| crystal | space group | method | remark | Pugh's ratio B/G | longitudinal wave velocity [km s⁻¹] | sound velocity vT (shear mode) [km s⁻¹] | mean sound speed [km s⁻¹] | ΘD [K] | lower limit of lattice thermal conductivity [W/mK] |
|---|---|---|---|---|---|---|---|---|---|
| BaPV | P4/nmm, #129 | r2SCAN+rVV10 | metallic, and in good metals electrons carry most of the heat | 2.47 | 3.38 | 1.73 | 1.94 | 193 | 0.43 |